First-principles data

formula, system, method, remark, smallest bond length d(Zn–O) [Å], d_max(Zn–O) [Å]
amorphous InGaZnO4 with 6.9 OH groups/nm², "surface Zn atom (bonded to 4 O; 2.5 Å below the adsorbate-free surface's top heavy atom) beside the adsorbed product of the step O-H* + AlMe3 → O-AlMe2* + CH4, coverage 0.86 × 10¹⁴ cm⁻²", r2SCAN+rVV10, "one small patch, and a learned potential made the glass; the surface is metastable, as it has a lower form; the product may have lower forms", 1.88, 2.04
hydroxylated wz-ZnO(0001) (5.6 μ-OH nm⁻²), "surface Zn atom (bonded to 4 O; 1.3 Å below the adsorbate-free surface's top heavy atom; one of 2 alike) beside reacted acetylacetone (enol) (split into C5H7O2 (on Zn) and H (on O)), coverage 0.92 × 10¹⁴ cm⁻²", r2SCAN+rVV10, the slab has an unscreened polarization field; other products may be lower, 1.94, 2.09